Calculated properties

[DFT (r2SCAN)] Ti2Pt2Pd (space group P4/mbm), (100) surface, 10.9 Å film: DOS within ~0.2 eV of E_F = 0.922 states/eV per atom
[DFT (LDA)] ScAu2Al intermetallic (space group Fm-3m): DOS within ~0.2 eV of E_F = 0.454 states/eV per atom, Fermi velocity averaged over the Fermi surface = 7.060 10⁵ m/s
[hybrid DFT (HSE06)] lanthanum ruthenium telluride (La5RuTe4) (space group I4/m): DOS within ~0.2 eV of E_F = 0.662 states/eV per atom
[optPBE-vdW] titanium cobalt germanide (TiCoGe2) (space group P4/nmm): DOS within ~0.2 eV of E_F = 0.621 states/eV per atom
[DFT (r2SCAN)] CoNi3 (space group P-6m2), (11-20) surface, 4.9 Å film: DOS within ~0.2 eV of E_F = 0.887 states/eV per atom, DOS spin polarization near E_F = -72.72 %, highest spin moment of any atom = 2.121 Bohr magnetons
[DFT (r2SCAN)] calcium iridium boride (Ca3Ir2B) (space group C2/c), (100) slab, 9.0-Å-thick slab: DOS within ~0.2 eV of E_F = 0.532 states/eV per atom
[DFT (r2SCAN)] scandium silver carbide (Sc2Ag2C), (11-20) slab, ≈10-Å-thick layer with the outermost Sc substituted by Lu, indices in the ordered crystal's lattice basis: DOS within ~0.2 eV of E_F = 0.432 states/eV per atom
[optPBE-vdW] Pd2AuAg2In2 (space group C2/m), (100) surface, 13.7 Å film: DOS within ~0.2 eV of E_F = 0.355 states/eV per atom
[r2SCAN+SOC] Pt7Ag6 intermetallic (space group R-3m), (10-11) slab, 9.0-Å-thick slab: DOS within ~0.2 eV of E_F = 0.555 states/eV per atom
[DFT (r2SCAN)] IrPdZnSn (space group I-4m2): DOS within ~0.2 eV of E_F = 0.315 states/eV per atom, Fermi velocity averaged over the Fermi surface = 7.679 10⁵ m/s
[r2SCAN+D3(BJ)] Hf2TaS5Te (space group Cm), atomically thin sheet, 2-layer: DOS within ~0.2 eV of E_F = 0.327 states/eV per atom
[DFT-PBEsol] HfRh2Al5 intermetallic (space group I4/mmm): DOS within ~0.2 eV of E_F = 0.446 states/eV per atom, arithmetic mean of the Voigt and Reuss shear moduli = 85.63 GPa, isotropic Young's modulus in the Voigt–Reuss–Hill (VRH) scheme = 212.2 GPa, c11 = 234.3 GPa, c12 = 79.62 GPa, c13 = 95.10 GPa